First-principles data

We ran r2SCAN meta-GGA on Mg2AuGe in P4/mmm and found that its states at Fermi level with spin-orbit coupling is 0.29 per eV per atom.
When the Fe-Pt-Cu compound FePt7Cu4 in C2/m is calculated with r2SCAN meta-GGA, the states at Fermi level with spin-orbit coupling is 0.57 per eV per atom and the cohesive energy with spin-orbit coupling is 4.85 eV/atom.